DFT (PBEsol) gives Co1 O6 Ru1 V2 (No. 146) ((0001)-plane biaxial strain: +1%) a mean atomic volume of 9.4 Å3/atom.
rVV10 predicts that Br1 Mn1 N1 (No. 187) (at a pressure of 2 GPa) (remark: not the ground state) has a max. atomic spin moment m_s of 4.289 μ_B.
DFT-LDA gives LaScBr4Cl2 (Pm) (+0.75% uniaxial strain along [001]) a m_e* of 1.76 m0.
rev-vdW-DF2 predicts that Ge1 H8 Pb1 (No. 38) has a mean atomic volume of 10.4 Å3/atom.
DFT (PBE) predicts that Ga3PAs2 (P3m1) has a mean atomic volume of 23.1 Å3/atom.
DFT (PBEsol) predicts that B6 C6 Ce1 La1 (No. 160) has a formation energy per atom of -0.09 eV/atom.
DFT (PBEsol) gives ordered Sn₀.₅Si₀.₅C (No. 115) ((110)-plane biaxial strain: -3%) an a of 3.296 Å, a cell length c of 4.577 Å, a density of 5.714 g/cm³, a mean distance to the closest neighbouring atom of 1.959 Å, a minimum first-shell distance around Si of 1.906 Å and a distance from Si to its farthest first-shell neighbor of 1.906 Å.
optB88-vdW gives Co1 Ni1 Si4 (No. 123) a mean atomic volume of 13.3 Å3/atom.